At the PBEsol level, Mn substituting for Co at the coincidence interface of Si-terminated CoSi2(111) with Ta-terminated WC-type TaN(0001) (one solute atom per 0.86 nm², matched at 7:12 surface cells, rotated by 10.9°, TaN strained by -2.2% and -2.2%) (remark: not checked against measurements; an idealized interface, with no sites tried inside the TaN) shows a minimum segregation energy over all sites, relative to a substitutional site in bulk CoSi₂ (negative if bound) of -0.79 eV.
At the r2SCAN level, Ag on an interfacial Si site (coincidence interface, Si-terminated CoSi₂(111) / β-Si₃N₄(0001)) (Si replaced by a solute atom 2.3 Å from the interface, coverage one solute per 0.49 nm², 4 and 1 surface cells matched, relative rotation 0°, Si₃N₄ strained -1.2% and -1.2%) (remark: not checked against measurements; an idealized interface, with no sites tried inside the Si3N4; depends on the coverage, as the cell is narrow) shows a solute binding energy relative to a substitutional site in bulk CoSi₂, negative if bound of -0.56 eV.